rhombohedral RhPr3Te4(11-23) slab [R3m] by r2SCAN+rVV10 → surface energy γ 0.73 J m-2
AlAsO4 [I41md], (100) surface by r2SCAN+rVV10 → surface energy γ 1.30 J m-2
trigonal AuRb2(0001) slab [P-3m1] by r2SCAN+rVV10 → surface energy γ 0.13 J m-2
monoclinic TaDyCa2O6(001) slab [P21/c] by DFT-r2SCAN → surface energy γ 1.25 J m-2
cubic AlCu4Zr(331) slab [F-43m] by DFT-r2SCAN → surface energy γ 1.72 J m-2
rhombohedral La3AsSe3(21-31) slab [R3c] by DFT-r2SCAN (remark: may be polar) → surface energy γ 0.80 J m-2
hexagonal ZnNiLa(11-21) slab [P-62m], spin polarization neglected by DFT-r2SCAN → surface energy γ 1.02 J m-2
trigonal Zn2CaP2(01-11) slab [P-3m1] by DFT-r2SCAN → surface energy γ 0.55 J m-2